Computed values

We ran r2SCAN with HSE06 band edges on the Vac_Sb defect in Hf2ZrPt4Sb4 in No. 121 (4e (0, 0, 0.27), under optimal growth conditions for forming this defect) and found that its formation energy E_f of the defect with charge +3 for a Fermi level at the top of the valence band is 3.95 eV, its formation energy E_f of the defect with charge +2 for a Fermi level at the top of the valence band is 3.56 eV, its formation energy E_f of the defect with charge 0 for a Fermi level at the top of the valence band is 3.73 eV, its formation energy E_f of the defect with charge -1 for a Fermi level at the top of the valence band is 4.33 eV, its formation energy E_f of the defect with charge -2 for a Fermi level at the top of the valence band is 5.50 eV and its formation energy E_f of the defect with charge -3 for a Fermi level at the top of the valence band is 6.83 eV.
When NaV3(PO4)3 in No. 46 is calculated with r²SCAN, the heat of formation is -2.54 eV atom⁻¹.
We ran HSE06 on GaGeS in No. 166 and found that its calculated single-layer band gap is 0.93 eV.
We ran r2SCAN with HSE06 band edges on N on O's site in NdMoO4Br in P-1 (site 2i at 0.19 0.43 0.7) (remark: further charges may be stable; 4f levels left out) and found that its acceptor ionization energy (-1/0) is 1.12 eV and its (-1/0) acceptor level below the conduction band is 1.94 eV.
When the Zn2SnGeP4 (101) surface in No. 82 (a half-occupied layer of P termination above Zn, P and Ge, from the bulk band edges) is calculated with r²SCAN, the ionization energy is 5.09 eV.
When the CaFe2O4-type SrIn2O4 (100) surface (Sr termination above O) is calculated with r²SCAN, the surface formation energy is 1.33 J/m².
When the (111) surface of cubic Zr2C in Fd-3m (ending in half a plane of C over 4 Zr) is calculated with r²SCAN, the vertical relaxation of surface carbon (negative towards the centre of the slab) is -0.33 Å.
When the half-Heusler TbNiSb (111) surface in No. 216 (Tb termination above Ni, from the bulk band edges) is calculated with HSE06 (remark: 4f levels left out), the EA is 2.71 eV.